- fluorine-on-oxygen substitutional defect in InGaZnO4 (amorphous), mean over 4 sites with 3 In + 1 Zn around the replaced O: DFT-HSE06 (remark: a learned potential made the glass; not checked against measurements; some of the neutral vacancies are shallow in r2SCAN, and may ionise in a larger cell) Fermi level, counted upwards from the conduction band minimum, at which the ion takes two electrons and parts into a neutral O vacancy and a distant ion (charge +1) 0.30 eV